First-principles data

Q: What does DFT-r2SCAN give for TaVRh (P4mm)?
A: The interband ε_2 at 3 eV is 23 and the interband ε_2 at 5 eV is 13.

Task: estimate the DFT-r2SCAN result for Mg4Au2Ga5 (P2/m).
Answer: interband ε_2 at 0.5 eV 155, interband ε_2 at 0.75 eV 87, interband ε_2 at 1 eV 66, interband ε_2 at 1.25 eV 48, interband ε_2 at 1.5 eV 33 and interband ε_2 at 2 eV 19

Q: What does DFT-r2SCAN give for Al12 Ba1 Cu6 (R3̄m)?
A: The interband ε_2 at 3 eV is 15 and the interband ε_2 at 5 eV is 4.6.

Q: What does DFT-r2SCAN give for Ag1 Al2 Pd9 (P4/mmm)?
A: The interband ε_2 at 0.5 eV is 121, the interband ε_2 at 0.75 eV is 69, the interband ε_2 at 1 eV is 37, the interband ε_2 at 1.25 eV is 27, the interband ε_2 at 1.5 eV is 25 and the interband ε_2 at 2 eV is 20.

Task: estimate the DFT-r2SCAN result for LaMg2Pd2 (I4/mmm).
Answer: interband ε_2 at 3 eV 9.5 and interband ε_2 at 5 eV 5.2

Task: estimate the DFT-r2SCAN result for B1 C2 Sc2 (I4/mmm).
Answer: interband ε_2 at 3 eV 7.1 and interband ε_2 at 5 eV 6.5

Task: estimate the r2SCAN+rVV10 result for Ca6Bi2NS (Fm-3m).
Answer: interband ε_2 at 3 eV 13 and interband ε_2 at 5 eV 5.3

Task: estimate the DFT-r2SCAN result for Fe3 Mn1 Ti2 (R3̄m).
Answer: interband ε_2 at 0.5 eV 48, interband ε_2 at 0.75 eV 58, interband ε_2 at 1 eV 39, interband ε_2 at 1.25 eV 34, interband ε_2 at 1.5 eV 38 and interband ε_2 at 2 eV 32

Q: What does r2SCAN+rVV10 give for RaLaCl4 (C2/c)?
A: The interband ε_2 at 3 eV is 0.62 and the interband ε_2 at 5 eV is 0.16.

Task: estimate the DFT-r2SCAN result for La1 O2 Pa1 Pb1 (I4mm).
Answer: interband ε_2 at 3 eV 8.9 and interband ε_2 at 5 eV 5.9

Q: What does DFT-r2SCAN give for Co1 Ir1 Rh2 (I4̄m2)?
A: The interband ε_2 at 3 eV is 16 and the interband ε_2 at 5 eV is 5.3.

Q: What does DFT-r2SCAN give for Cu1 Mo2 Rh9 (P4/mmm)?
A: The interband ε_2 at 0.5 eV is 78, the interband ε_2 at 0.75 eV is 86, the interband ε_2 at 1 eV is 94, the interband ε_2 at 1.25 eV is 81, the interband ε_2 at 1.5 eV is 69 and the interband ε_2 at 2 eV is 53.

Task: estimate the DFT-r2SCAN result for Ag5 La1 Mg4 (P4/mmm).
Answer: interband ε_2 at 0.5 eV 103, interband ε_2 at 0.75 eV 50, interband ε_2 at 1 eV 28, interband ε_2 at 1.25 eV 19, interband ε_2 at 1.5 eV 16 and interband ε_2 at 2 eV 16

Q: What does DFT-r2SCAN give for rhodium monotelluride (P2₁/c)?
A: The interband ε_2 at 3 eV is 12 and the interband ε_2 at 5 eV is 7.7.

Q: What does DFT-r2SCAN give for Al3 Co1 Hf3 Ni2 (P6̄2m)?
A: The interband ε_2 at 3 eV is 18 and the interband ε_2 at 5 eV is 7.6.

Q: What does DFT-r2SCAN give for Ga6 Pd1 Rh5 (Immm)?
A: The interband ε_2 at 3 eV is 11 and the interband ε_2 at 5 eV is 5.0.